First-principles data

According to r²SCAN, Sc$_{2}$HfRu$_{2}$ (space group #65) has a CIE L* of 76, a color coordinate a* of 3, a b* of 8 and a metric chroma C*$_{ab}$ of 9.

According to r²SCAN, Mg5Pd4Al4 (space group I4/m) has a CIE L* of 86, a color coordinate a* of 2, a b* of -3 and a metric chroma C*$_{ab}$ of 3.

According to r²SCAN, YPd$_{4}$In$_{3}$ (space group #123) has a CIE L* of 74, a color coordinate a* of -5, a b* of 3 and a metric chroma C*$_{ab}$ of 6.

At the r²SCAN level, SrPt$_{2}$In$_{7}$ (space group #139) shows a CIE L* of 84, a color coordinate a* of 1, a b* of -2 and a metric chroma C*$_{ab}$ of 2.